Simulation summary

* Sm2InGe2 [P4/mbm]: r²SCAN first-neighbor distance r(Ge–Ge) 2.51 angstrom, first-neighbor distance r(In–Ge) 2.98 angstrom, first-neighbor distance r(Sm–Ge) 3.02 angstrom
* La2Mg4RuIr [Amm2]: r²SCAN first-neighbor distance r(La–Ru) 2.40 angstrom, first-neighbor distance r(Mg–Ru) 2.75 angstrom, first-neighbor distance r(La–Ir) 2.77 angstrom, first-neighbor distance r(Mg–Ir) 2.77 angstrom